Simulation summary

compound  method  remark  result
single Mn atom on free-standing monolayer 1H-MoSe2 with a V_MoSe3 vacancy complex (one Mo and three neighbouring Se, cut from the upper face)  rev-vdW-DF2 on r²SCAN+rVV10 geometries  the same calculation in r2SCAN+rVV10 missed its lab check; the top is a crossing of two electronic states  transition-state energy relative to the isolated atom, for passage through the sheet -4.16 eV; energy at the through-sheet saddle point with respect to an adatom on the defect-free sheet -3.55 eV
one Zr atom on free-standing monolayer h-BN with a single B vacancy whose 3 rim atoms are replaced by O  r²SCAN+rVV10  this method missed its lab check; the highest hop lies on one face, not in the crossing  transition-state energy relative to the isolated atom, for passage through the sheet -0.04 eV; ΔETS for passing through the sheet (ref. bulk Zr) 5.92 eV; energy at the through-sheet saddle point with respect to an adatom on the defect-free sheet 0.98 eV
one Se atom on free-standing monolayer h-BN with a divacancy  r²SCAN+rVV10  r2SCAN+rVV10 missed the one such barrier measured; bonds of the sheet break open  energy of the penetration transition state with respect to the isolated atom -5.63 eV; energy relative to an adatom on the pristine sheet (at the transition state for passing through) -5.19 eV
one Ir atom on free-standing pristine monolayer 1T-HfS2  HSE06+rVV10 on r²SCAN+rVV10 geometries  the same calculation in r2SCAN+rVV10 missed its lab check; may not be converged  transition-state energy relative to the isolated atom, for passage through the sheet -2.46 eV
single Cr atom on free-standing monolayer 1H-MoS2 with one S of the top layer substituted by O  HSE06+rVV10 on r²SCAN+rVV10 geometries  the same calculation in r2SCAN+rVV10 missed its lab check; the path crosses beside the opening  transition-state energy relative to the isolated atom, for passage through the sheet 2.29 eV; energy at the through-sheet saddle point with respect to an adatom on the defect-free sheet 3.50 eV
single Y atom on freestanding 1H-phase WS2 monolayer with both S atoms removed from each of two neighbouring columns  HSE06+rVV10 on r²SCAN+rVV10 geometries  the same calculation in r2SCAN+rVV10 missed its lab check  transition-state energy relative to the isolated atom, for passage through the sheet -2.32 eV; energy at the through-sheet saddle point with respect to an adatom on the defect-free sheet -0.48 eV
one Cu atom on free-standing pristine monolayer 1T-HfS2  rev-vdW-DF2 on r²SCAN+rVV10 geometries  the same calculation in r2SCAN+rVV10 missed its lab check; may not be converged  transition-state energy relative to the isolated atom, for passage through the sheet -0.07 eV
Ti adatom on a free-standing InSe monolayer containing a single top-layer Se vacancy  rev-vdW-DF2 on r²SCAN+rVV10 geometries  the same calculation in r2SCAN+rVV10 missed its lab check  transition-state energy relative to the isolated atom, for passage through the sheet -3.05 eV; energy at the through-sheet saddle point with respect to an adatom on the defect-free sheet -0.96 eV